DFT results

MnPdNiAl in P4mm, (110) surface, film 8.3 angstroms in thickness
functional: DFT (PBEsol)
remark: doubtful: it includes the strain energy of another functional's geometry
surface formation energy: 1.67 J m⁻²

WC-type molybdenum mononitride, (11-20) surface, film 5.7 angstroms in thickness
functional: PET-OMat-S (machine-learned potential)
surface formation energy: 1.66 J m⁻²

L10 AuCu, (110) surface, film 8.0 angstroms in thickness
functional: MACE-MPA-0 (machine-learned potential)
surface formation energy: 1.00 J m⁻²

BaPtZnGa in R3m, (11-20) surface, film 4.4 angstroms in thickness
functional: DFT (LDA)
remark: doubtful: it includes the strain energy of another functional's geometry
surface formation energy: 1.12 J m⁻²

RhCo in R-3m, (10-10) surface, film 6.0 angstroms in thickness
functional: MACE-MPA-0 (machine-learned potential)
surface formation energy: 2.12 J m⁻²

ZrCuSiP in P4/nmm, (100) surface, film 3.6 angstroms in thickness
functional: DFT (PBEsol)
surface formation energy: 1.82 J m⁻²

IrPd3 in P-3m1, (10-10) surface, film 9.4 angstroms in thickness
functional: PET-OMat-S (machine-learned potential)
surface formation energy: 1.44 J m⁻²

ordered Sn0.5Si0.5O2 in Pmn21, (100) surface, film 4.4 angstroms in thickness
functional: rigid-ion Morse (force field)
surface formation energy: 2.11 J m⁻²

CoAgCu in P3m1, (11-20) surface, film 4.0 angstroms in thickness
functional: MACE-MPA-0 (machine-learned potential)
remark: not the ground state
surface formation energy: 1.25 J m⁻²

Ag2F (disilver fluoride) in P-3m1, (10-10) surface, film 12.5 angstroms in thickness
functional: MS2
remark: doubtful: it includes the strain energy of another functional's geometry
surface formation energy: 0.75 J m⁻²

Mn3Ir in P63/mmc, (10-10) surface, film 8.8 angstroms in thickness
functional: PET-OMAD-S (machine-learned potential)
surface formation energy: 2.99 J m⁻²

CrPtTe4 in P-3m1, (10-10) surface, film 13.7 angstroms in thickness
functional: PET-OMat-S (machine-learned potential)
surface formation energy: 0.57 J m⁻²